Simulation summary

Task: estimate the PBE+D3(BJ) result for Cd2SbCl in R3m, No. 160.
Answer: D(E) averaged from about 0.2 eV below to about 0.2 eV above EF 0.186 states/eV per atom